{"formula": "a-Ta2O5", "case": "reaction Ta-O + NH3 → Ta-NH2 + H-O of one molecule with one Ta-O bond, in the pre-reaction complex at one representative 2.13 Å Ta–O bond, attacked Ta coordinated by 6 O, leaving O by 3 Ta at 98° and 147° to that bond", "xc": "r2SCAN+rVV10", "remark": "a learned potential made the glass", "attacked-Ta Bader charge [e]": 2.94, "Bader effective charge of the departing O atom [e]": -1.28, "Bader charge on the N atom of the molecule [e]": -1.37, "transferred-H Bader charge [e]": 0.50}